Simulation summary

crystal  space group  case  method  result
cubic rubidium auride (RbAu)  Pm-3m  Zn on the Au site (ZnAu), 1/16 substitution  r2SCAN meta-GGA  calculated largest gap near EF 0.533 eV; calculated HOMO-LUMO gap 0.000 eV
trigonal Si3CGe2  P3m1  (11-20) surface plane, slab thickness = 7.3 Å  DFT (PBEsol)  average nearest-neighbor distance ⟨dNN⟩ 2.142 Å; geometric slab thickness excluding atomic radii 6.840 Å; shortest interatomic distance d_min 1.822 Å
SiC  I-4m2  Ga substituting for Si, under -1.2% of biaxial strain in the (001) plane, 1 in 16  DFT (PBE)  length of lattice vector a 3.060 Å; c lattice constant 4.452 Å; ⟨dNN⟩ (dopant site, 4-fold coordination) 2.001 Å; volumetric strain based on volume per atom 0.860 %
zinc blende ZnO  -  (110) surface plane, slab thickness = 11.5 Å  DFT (PBE)  surface energy 0.9 J/m2